Simulation summary

GGA-PBEsol run on magnesium indium vanadium oxide MgIn2VO6 in R3, neutral vacancy on the vanadium sublattice (v_V), 40-site supercell finished: near-Fermi-level density of states (DOS, window half-width ≈ 0.4 eV) = 0.345 states/eV per atom, spin polarization near the Fermi level = -25.89 %, net spin magnetic moment per cell = 0.997 μB, largest local spin magnetic moment μ_spin = 0.171 μB
r2SCAN+SOC run on intermetallic HfRh4Zn2Al in P4/mmm finished: near-Fermi-level density of states (DOS, window half-width ≈ 0.4 eV) = 0.234 states/eV per atom
GGA-PBEsol run on rock-salt zirconium(IV) carbide in Fm-3m, Pb at the Zr position (PbZr), on 1 of 16 sublattice sites finished: near-Fermi-level density of states (DOS, window half-width ≈ 0.4 eV) = 0.224 states/eV per atom
vdW-DF3-opt1 run on intermetallic Ti5Mo3 in Pmm2, neutral B interstitial (B_i), 32-site supercell finished: near-Fermi-level density of states (DOS, window half-width ≈ 0.4 eV) = 1.328 states/eV per atom
HSEsol run on intermetallic TiAuIn2 in P4/mmm finished: near-Fermi-level density of states (DOS, window half-width ≈ 0.4 eV) = 0.450 states/eV per atom
BEEF-vdW run on hafnium nitride Hf4N5 in I4/m finished: near-Fermi-level density of states (DOS, window half-width ≈ 0.4 eV) = 0.189 states/eV per atom
GGA-PBEsol run on Sn4In6Pd5AgCu8 in Pm finished: near-Fermi-level density of states (DOS, window half-width ≈ 0.4 eV) = 0.376 states/eV per atom
SOGGA run on Y8SiAs4S3 in R-3m, neutral vacancy on the As sublattice (VAs) (site 1 of 2), 32-site supercell finished: near-Fermi-level density of states (DOS, window half-width ≈ 0.4 eV) = 0.305 states/eV per atom